Simulation summary

r2SCAN predicts that CuCNSe [R3m, no. 160] (remark: without LO-TO splitting) has an ω_max(Γ) of 2221 1/cm. LDA predicts that Ge5SSeTe3 [Cm, no. 8] has a lowest zone-centre optic mode frequency (negative when imaginary) of 44.98 1/cm. HSE06 predicts that Sc4Au3In [R-3m, no. 166] has a V/N of 20.2 Å³/atom. r2SCAN gives LiIrBi2O6 [R3] (-2.4% biaxial strain in the (11-20) plane) an average DOS within approximately ±0.2 eV of the Fermi level of 0.435 states/eV per atom, an elastic strain energy of 5.978 meV atom⁻¹ and a ⟨σ∥⟩ (tension positive) of -3.195 GPa. HSE06 gives zinc monoxide (ZnO) [I4/m, no. 87] a theoretical band gap Eg of 2.81 eV. When ZnO (phase not stated) is measured, the band gap is 3.37 eV (intrinsic ZnO). PBEsol gives V4AuAlC2 [P-6m2, no. 187] an average DOS within approximately ±0.2 eV of the Fermi level of 0.475 states/eV per atom, a Hill-averaged shear modulus GH of 121.6 GPa, an aggregate Young's modulus Y (VRH) of 303.5 GPa, a C11 of 373.2 GPa, a C12 of 108.4 GPa and a C13 of 123.1 GPa. LDA gives Bi3SbSe2Te4 [R3m, no. 160] a directional harmonic mean hole mass ⟨1/mh*⟩⁻¹ of 0.296 mₑ. HSE06 gives Zn3Al [Pm-3m, no. 221] a bulk modulus B0 of 73 GPa.